DFT results

HSE06 ΔSCF on r²SCAN+rVV10 geometries gives a surface Zn atom (bonded to 3 O, and to Cl of the adsorbate; 1.3 Å below the adsorbate-free surface's top heavy atom) beside reacted SiHCl3 (split into Cl2HSi (on O) and Cl (on Zn)) on ZnO(0001) (wurtzite, hydroxylated, 5.6 bridging OH/nm²) (coverage 0.92 per nm²) (remark: its lab check passed, but had no case like this; the slab has an unscreened polarization field; the slab's own field lowers the top's lines by roughly 0.2 eV against the substrate's; other products may be lower) a ΔBE(Zn 2p3/2) vs. the substrate peak of 0.08 eV.